Calculated properties

Compound & Space group & Case & Functional & Remark & Result \\
\hline
iPrOH adsorbed on Si(111), with one H on each top Si atom & - & coverage 0.87 per nm², intact & HSE06-D3//r2SCAN+rVV10 & not checked against measurements & adsorption energy (negative if bound) -0.32 eV \\
amorphous indium gallium zinc oxide with an atomic ratio of In:Ga:Zn = 1:4:1 & - & O atom (bonded to 1 In and 2 Ga; to 1 In and 3 Ga without the defect; 2.64 Å from the defect) at an O vacancy holding two H (charge +2; as one H on metal and a hydroxyl; the missing O was bonded to 3 Ga; nearest metals Ga at 1.8 Å, Ga at 2.4 Å, Ga at 2.8 Å, Ga at 2.9 Å and Ga at 3.1 Å) & r²SCAN & not checked against measurements; a learned potential made the glass; without the cell's charged background, about 0.2 eV higher per unit of positive charge; with the core hole its sign may differ & initial-state O 1s binding-energy shift (relative to its element's mean in the defect-free film) 0.39 eV; initial-state O 1s binding-energy shift (relative to the same atom without the defect) -0.11 eV \\
amorphous indium gallium zinc oxide with an atomic ratio of In:Ga:Zn = 2:2:1 & - & In atom (bonded to 6 O; 2.70 Å from the defect) at interstitial H (charge +1; as a hydroxyl; nearest metals Zn at 2.4 Å, Zn at 2.6 Å, In at 2.7 Å, In at 2.7 Å and In at 2.8 Å) & r²SCAN & such values missed their lab check, which had only other elements; a learned potential made the glass & quadrupole coupling C_Q of ¹¹⁵In -151 MHz; field-gradient asymmetry η 0.52 \\
amorphous SiO2 with 4.1 OH per nm², carrying the product of O-H* + Mo(PhEt)2 → O-Mo(PhEt)(PhEt·H)* & - & reaction Mo(PhEt)(PhEt·H)* + H2 → Mo(PhEt·H)(H2)* + PhEt (with the co-reactant's H-H bond parted), 1.45 nm² cell & rev-vdW-DF2//r2SCAN+rVV10 & not checked against measurements; a lower path may exist; one patch of a glass that a learned potential made; the precursor's own reaction is doubtful; the slab has a lower form & activation barrier (from the adsorbed state) 1.08 eV; transition-state energy (relative to the separated reactants) 1.01 eV \\
amorphous InGaZnO4 cooled from the melt at 3 K/ps & - & Zn atom (neighbours O at 1.95, 1.99, 2.03 and 2.04 Å; nearest metal Zn at 2.95 Å; 2.43 Å from the defect) at interstitial H (charge +1; as a hydroxyl; nearest metals Ga at 2.3 Å, Zn at 2.4 Å, Zn at 2.5 Å, Ga at 2.6 Å and Zn at 3.2 Å) & LAK on r2SCAN geometries & such values missed their lab check; a learned potential made the glass; the sign means little, as η is near 1 & quadrupole coupling C_Q of ⁶⁷Zn -17.1 MHz; field-gradient asymmetry η 0.90 \\
antiparallel ZrSe2 homobilayer with the stacking sequence AbC CbA & - & under a vertical pressure of 1 GPa, sites lettered from the bottom, anions in capitals & r2SCAN+rVV10 & not checked against measurements & energy (enthalpy) relative to AbC AcB stacking 107.51 meV per unit cell; interlayer spacing between the facing atomic planes 3.509 Å \\
formation of cyclo[C(CH2CH3)CH2CH2CH2CHCH]* and H* from cyclo[C(CH2CH3)CH2CH2CH2CH2CH]* on the Mo(110) facet & - & - & RPBE//rev-vdW-DF2 & the reactant is unbound in this method, so this means little & activation barrier from the adsorbed reactant 0.29 eV \\
IrCl3/AlH3(N(CH3)3) thermal ALD process for Ir on Ir(111) & - & doses: 10 Pa for 2 s then 100 Pa for 10 s, with 5 s purges & a mean-field microkinetic model on rev-vdW-DF2 (worse than guessing on published processes) & this model missed its lab check; some by-products' volatility is assumed; by-products leave only because the model's crowding weakens their binding; unlimited, CVD-like growth from an endless supply of gas, off the film's composition, with solid C favoured; the co-reactant alone keeps depositing its own metal; growth may be false, as a reactant would probably just condense & net Ir growth per cycle (300 °C) 39 atoms/nm²; net Ir growth per cycle (400 °C) 690 atoms/nm² \\
hexagonal La2O3 & P-3m1 & O monovacancy (V_{O}), on the O site with 6 La neighbours at a mean 2.73 Å, net spin 0 μB at charge +2 and 1 μB at charge +1, in a metastable form at charge +2 & HISS & the host also self-traps holes; such barriers missed their lab check, and real ones can be far lower & Marcus capture barrier (hole capture at charge +1) 1.72 eV \\
C1 Si1 & P6_3mc & single-layer Shockley stacking fault, (4,2) in Zhdanov's notation, in the (0001) plane, 6H polytype, Zhdanov numbers counted towards the Si face, with 2×10²⁰ free holes per cm³ & PBEsol on r2SCAN geometries & not checked against measurements & fault energy 2.9 mJ/m² \\
single molybdenum atom substituted into the ruthenium lattice 2.3 Å beneath the (10-11) face & - & - & RPBE on rescaled rev-vdW-DF2 geometries & the same calculation in rev-vdW-DF2 missed its lab check on pure metals & substitution energy (Mo taken from solid Mo, Ru returned to solid Ru) -0.51 eV; segregation energy (from the like site 4.4 Å deep, negative if this site is favored) -0.25 eV \\
GaN:Zr with compensating cation vacancies, layered hexagonal with the layers fixed flat, cation-site fractions 12.5% Zr and 4.17% vacant & - & stress-free, one quasi-random Ga40Zr6N48 cell & r2SCAN+rVV10 & - & mean Bader charge of Ga 1.69 e; mean Bader charge of Zr 2.34 e; mean Bader charge of N -1.70 e \\